GGA-PBEsol run on modderite (cobalt monoarsenide) finished: formation energy = -0.36 eV atom⁻¹; vs measured: formation enthalpy -56.9 kJ/mol, or -0.295 eV/atom
HSE run on tetragonal TaLiNaCsS4 [No. 82] finished: formation energy = -1.32 eV atom⁻¹
r²SCAN run on rhombohedral CsSbBr6 [No. 148] finished: formation energy = -1.06 eV atom⁻¹
r²SCAN run on orthorhombic Y2Ga2BN5 [No. 44] finished: formation energy = -0.66 eV atom⁻¹